Simulation summary

Within r2SCAN+rVV10, Ba3In2P4 (Pnnm, no. 58) (at 600 kelvin) is found to have a lattice contribution to the thermal conductivity of 1.5 W/m·K, a lattice thermal conductivity without isotope scattering of 1.5 W/m·K, a polycrystalline lattice thermal conductivity (100 nm grain size) of 1.1 W/m·K, a lattice thermal diffusivity αL of 1.1 mm²/s, an isochoric heat capacity per unit volume of 1.35 MJ/(m³ K) and a heat-capacity-weighted anharmonic phonon linewidth as a percentage of frequency of 3.3.